DFT results

Pt$_8$Fe in I4/mmm, No. 139 by MEAM (force field) → arithmetic mean of the Voigt and Reuss shear moduli 69.47 GPa, isotropic Young's modulus in the Voigt–Reuss–Hill (VRH) scheme 192.4 GPa, C11 382.1 GPa, C12 206.8 GPa, C13 244.2 GPa, C33 341.2 GPa
Ag$_4$Pd$_5$ in I4/mmm, No. 139 by EAM (force field) → arithmetic mean of the Voigt and Reuss shear moduli 39.21 GPa, isotropic Young's modulus in the Voigt–Reuss–Hill (VRH) scheme 108.0 GPa, C11 208.8 GPa, C12 94.57 GPa, C13 132.8 GPa, C33 178.9 GPa
Y2PdGe in P21/m by PET-MAD-S 1.6 (machine-learned potential) → arithmetic mean of the Voigt and Reuss shear moduli 39.32 GPa, isotropic Young's modulus in the Voigt–Reuss–Hill (VRH) scheme 101.8 GPa, polycrystalline Poisson's ratio ν (Hill average) 0.295, polycrystalline longitudinal elastic wave velocity v$_l$ 4.576 km s⁻¹, polycrystalline transverse sound velocity 2.467 km s⁻¹, θ$_D$^el 288.6 K
SnZnTaMg in P-1, No. 2 by PET-MAD-S 1.6 (machine-learned potential) → arithmetic mean of the Voigt and Reuss shear moduli 44.82 GPa, isotropic Young's modulus in the Voigt–Reuss–Hill (VRH) scheme 117.3 GPa, polycrystalline Poisson's ratio ν (Hill average) 0.308, polycrystalline longitudinal elastic wave velocity v$_l$ 4.264 km s⁻¹, polycrystalline transverse sound velocity 2.245 km s⁻¹, θ$_D$^el 284.2 K
Ru3PtZn in C2/c by PET-OMAD-S (machine-learned potential) → arithmetic mean of the Voigt and Reuss shear moduli 129.9 GPa, isotropic Young's modulus in the Voigt–Reuss–Hill (VRH) scheme 335.5 GPa, highest phonon frequency at q = 0 for the cell used in the calculation 237.4 1/cm, polycrystalline Poisson's ratio ν (Hill average) 0.291, polycrystalline longitudinal elastic wave velocity v$_l$ 5.657 km s⁻¹, polycrystalline transverse sound velocity 3.072 km s⁻¹
Bi$_4$SnCd$_3$Cu$_4$ in P-43m, No. 215 by MACE-MPA-0 (machine-learned potential) → arithmetic mean of the Voigt and Reuss shear moduli 14.44 GPa, isotropic Young's modulus in the Voigt–Reuss–Hill (VRH) scheme 39.75 GPa, highest phonon frequency at q = 0 for the cell used in the calculation 116.2 1/cm, alloy formation enthalpy from the F-43m parent compounds CuSnBi and CuCdBi -1.374 meV/atom, polycrystalline Poisson's ratio ν (Hill average) 0.376, polycrystalline longitudinal elastic wave velocity v$_l$ 2.844 km s⁻¹
In$_2$RuZr$_6$ in P-62m, No. 189 by PET-MAD-S 1.6 (machine-learned potential) → arithmetic mean of the Voigt and Reuss shear moduli 38.71 GPa, isotropic Young's modulus in the Voigt–Reuss–Hill (VRH) scheme 102.2 GPa, C11 141.3 GPa, C12 81.72 GPa, C13 70.54 GPa, C33 129.7 GPa
Sn$_3$Pd$_2$ in P6$_3$/mmc, No. 194 by PET-OMat-S (machine-learned potential) → arithmetic mean of the Voigt and Reuss shear moduli 21.85 GPa, isotropic Young's modulus in the Voigt–Reuss–Hill (VRH) scheme 60.26 GPa, C11 104.8 GPa, C12 83.69 GPa, C13 58.97 GPa, C33 133.8 GPa
LiSrSb in P4/nmm by PET-MAD-S 1.6 (machine-learned potential) → arithmetic mean of the Voigt and Reuss shear moduli 27.38 GPa, isotropic Young's modulus in the Voigt–Reuss–Hill (VRH) scheme 65.27 GPa, C11 74.86 GPa, C12 15.57 GPa, C13 23.50 GPa, C33 47.25 GPa
RhFe$_4$Ti$_5$ in P4/mmm, No. 123 by SevenNet-0 (machine-learned potential) → arithmetic mean of the Voigt and Reuss shear moduli 20.88 GPa, isotropic Young's modulus in the Voigt–Reuss–Hill (VRH) scheme 60.30 GPa, C11 252.0 GPa, C12 139.8 GPa, C13 148.6 GPa, C33 244.1 GPa
PtNb$_8$ in I4/mmm, No. 139 by SevenNet-l3i5 (machine-learned potential) → arithmetic mean of the Voigt and Reuss shear moduli 17.17 GPa, isotropic Young's modulus in the Voigt–Reuss–Hill (VRH) scheme 49.98 GPa, C11 235.4 GPa, C12 161.5 GPa, C13 161.3 GPa, C33 240.6 GPa
Al$_2$Ga$_2$Mn$_3$ in C2/m, No. 12 by SevenNet-l3i5 (machine-learned potential) → arithmetic mean of the Voigt and Reuss shear moduli 30.50 GPa, isotropic Young's modulus in the Voigt–Reuss–Hill (VRH) scheme 83.21 GPa, polycrystalline Poisson's ratio ν (Hill average) 0.364, polycrystalline longitudinal elastic wave velocity v$_l$ 4.764 km s⁻¹, polycrystalline transverse sound velocity 2.203 km s⁻¹, θ$_D$^el 310.1 K